{"formula": "Gd2MgZrO6", "sg": "P21/c", "xc": "HSE06", "electronic contribution to the dielectric constant": 4.00, "frequency of the softest optical mode at the Brillouin-zone center [1/cm]": 79, "ω_max(Γ) with LO–TO splitting [1/cm]": 685}
{"formula": "rhombohedral LiTiB3", "sg": "R-3m", "xc": "r2SCAN", "density [g/cm^3]": 2.96, "signed distance to the hull of all other phases (positive above) [meV/atom]": 2, "cohesive energy [eV per atom]": 5.73, "density of states at the Fermi level [per eV per atom]": 0.10}
{"formula": "(210) orthorhombic Ni2B surface", "sg": "Cmce", "case": "no spin", "xc": "r2SCAN", "workfunction [eV]": 4.97}
{"formula": "(10-13) hexagonal ZrAgZn surface", "sg": "P63/mmc", "xc": "r2SCAN", "specific surface energy [J m-2]": 1.49}
{"formula": "orthorhombic BeAlRhO4", "sg": "Pnma", "xc": "HSE06", "atomic volume [Å³/atom]": 8.8}
{"formula": "tetragonal Fe5SiSb2", "sg": "I4/mcm", "xc": "r2SCAN", "density [g/cm^3]": 8.10, "signed distance to the hull of all other phases (positive above) [meV/atom]": 307, "cohesive energy [eV per atom]": 3.95, "density of states at the Fermi level [per eV per atom]": 0.72}
{"formula": "(112) tetragonal Cs4Ta3VN8 surface", "sg": "P-4", "xc": "r2SCAN", "remark": "may be polar", "specific surface energy [J m-2]": 1.41}
{"formula": "(10-14) rhombohedral NiAl6TiO12 surface", "sg": "R3", "xc": "r2SCAN", "specific surface energy [J m-2]": 1.76}
{"formula": "orthorhombic IrTa3W2CN3", "sg": "Pmm2", "xc": "PBEsol", "incompressibility [GPa]": 363}
{"formula": "RhZr2Te6", "sg": "R-3m", "xc": "r2SCAN", "signed distance to the hull of all other phases (positive above) [meV/atom]": 40, "density of states at the Fermi level [per eV per atom]": 0.43}
{"formula": "monoclinic Ag6Re2O8TeSe", "sg": "P21", "xc": "HSEsol", "calculated minimum direct band gap [eV]": 2.09, "calculated electronic band gap Eg with SOC included [eV]": 1.89, "density [g/cm^3]": 6.42, "signed distance to the hull of all other phases (positive above) [meV/atom]": 76}
{"formula": "(301) orthorhombic Rh11PdIn20Ga4Te4 surface", "sg": "Amm2", "xc": "r2SCAN", "specific surface energy [J m-2]": 0.90}
{"formula": "Ta3Au4", "sg": "I4/mmm", "xc": "r2SCAN", "atomic volume [Å³/atom]": 17.6}
{"formula": "orthorhombic MgFe6Sn6", "sg": "Immm", "xc": "r2SCAN", "shear modulus of elasticity [GPa]": 60, "Young modulus [GPa]": 149}
{"formula": "(02-21) rhombohedral YHfPd6 surface", "sg": "R-3m", "xc": "r2SCAN", "specific surface energy [J m-2]": 1.83}
{"formula": "trigonal Lu2WO6", "sg": "P321", "xc": "r2SCAN", "density [g/cm^3]": 8.95, "signed distance to the hull of all other phases (positive above) [meV/atom]": 26, "cohesive energy [eV per atom]": 6.96}
{"formula": "tausonite (SrTiO3)", "case": "(100) slab", "xc": "r2SCAN", "specific surface energy [J m-2]": 1.19}
{"formula": "rhombohedral Hf12C8Sb9", "sg": "R-3m", "xc": "r2SCAN", "atomic volume [Å³/atom]": 19.5}
{"formula": "TiAsTe4", "sg": "Cm", "xc": "vdW-DF-cx", "average surface energy of the equilibrium crystal shape [J m-2]": 0.39, "area fraction of the dominant facet family in the Wulff shape [%]": 38, "flatness of the equilibrium crystal habit": 1.76, "degree of elongation of the equilibrium particle shape": 1.49, "degree of sphericity of the equilibrium crystal habit": 0.83, "energy of formation of a 5 nm nanocrystal [eV per atom]": -0.263}
{"formula": "trigonal V3Te3I", "sg": "P3m1", "xc": "HSE06", "calculated band gap [eV]": 0.96}
{"formula": "(11-20) rhombohedral La12RuIr6 surface", "sg": "R-3", "xc": "r2SCAN", "workfunction [eV]": 2.82}
{"formula": "triclinic Gd16Si7O36(AsO4)", "sg": "P1", "xc": "r2SCAN", "ΔEf [eV per atom]": -3.46}
{"formula": "rhombohedral Ir3OsSb3Te2S3", "sg": "R3", "xc": "r2SCAN+rVV10", "ΔEf [eV per atom]": -0.43}
{"formula": "tetragonal La32Sn23", "sg": "I-4", "xc": "r2SCAN", "ΔEf [eV per atom]": -0.89}
{"formula": "CuSc15O16(SeO3)8", "sg": "P1", "xc": "r2SCAN", "highest magnetic moment on any atom [μ_B]": 1.02, "magnetisation μ0M [T]": 0.03}
{"formula": "Bi3HfZrTa11O36", "sg": "P1", "xc": "r2SCANh", "ΔEf [eV per atom]": -2.92}
{"formula": "tetragonal Ta5Mo2As2", "sg": "I4/mmm", "xc": "r2SCAN+rVV10", "average surface energy of the equilibrium crystal shape [J m-2]": 1.08, "area fraction of the dominant facet family in the Wulff shape [%]": 70, "flatness of the equilibrium crystal habit": 4.57, "degree of elongation of the equilibrium particle shape": 1, "degree of sphericity of the equilibrium crystal habit": 0.63, "energy of formation of a 5 nm nanocrystal [eV per atom]": -0.134}
{"formula": "cubic K7Hg4TlTe4", "sg": "P-43m", "xc": "G0W0 with spin-orbit coupling", "calculated band gap [eV]": 1.80}
{"formula": "rhombohedral Cu2Ni3Mo2O10", "sg": "R-3m", "xc": "r2SCAN+U", "highest magnetic moment on any atom [μ_B]": 1.66, "magnetisation μ0M [T]": 0.00, "energy advantage of parallel spin alignment over the best alternative arrangement [meV per magnetic atom]": -3}
{"formula": "tetragonal Cu6Al19Se32", "sg": "P-4", "xc": "r2SCAN", "remark": "the magnetic order is undecided", "net magnetization [μB per atom]": 0.02}
{"formula": "orthorhombic CdSeS", "sg": "Pca21", "xc": "r2SCAN", "shallow-acceptor binding energy (hydrogenic effective-mass model) [meV]": 47.4, "hydrogenic acceptor radius [angstrom]": 10.3, "shallow-donor binding energy in the hydrogenic effective-mass approximation [meV]": 40.7, "donor Bohr radius [angstrom]": 12.4, "static dielectric constant for point-charge screening": 14.4}
{"formula": "Ra6AgS5", "sg": "Cmcm", "case": "(131) surface", "xc": "r2SCAN+rVV10", "specific surface energy [J m-2]": 0.48}